DFT results

LAK with a full core hole on r2SCAN geometries predicts that an O atom (neighbours Zn at 1.90 Å (which has 4 O), In at 2.09 Å (6 O), In at 2.15 Å (7 O)) in amorphous indium gallium zinc oxide with an atomic ratio of In:Ga:Zn = 2:1:1 (quenched, defect-free, sample ID 2, 1 eV broadening applied, energy calibrant: measured ZnO peak) (remark: such values missed their lab check; a learned potential made the glass) has an E_onset (O K-edge, σ = 0.25 Mb) of 531.58 eV, an O K-edge XAS centroid (528–548 eV) of 538.37 eV, an energy of the 1st of 5 peaks in the oxygen K-edge X-ray absorption spectrum of 533.1 eV, an O K-edge XAS peak position (peak 2 of 5) of 537.7 eV, an energy of the 3rd of 5 absorption maxima at the oxygen K edge of 539.1 eV and an energy of the 4th of 5 peaks in the oxygen K-edge X-ray absorption spectrum of 543.8 eV.
r2SCAN+rVV10 gives the reaction Si-O + NH3 → Si-NH2 + H-O of one molecule with one Si-O bond in H-free a-SiO_xC_y with 9 at.% C (cell composition Si42C10O64) (one bond selected for low TS and product energies, r = 1.68 Å, CN(attacked Si) = 3 O + 1 C, CN(leaving O) = 2 Si, angle at the leaving atom 125°) (remark: not checked against measurements; the glass is a bond-switching model) an insertion energy of the intact molecule from the gas phase to a site beside the bond in the empty glass of -0.88 eV.